DFT results

When substitutional B on Si site 1 of plane 3, with 4 Si nearest neighbors, in sample 26 of an amorphous Ti0.50Si0.50 contact to Si is calculated with a tunnelling model on HSE06 + spin-orbit coupling, the log10 of the specific contact resistivity in Ω·cm² is -8.76.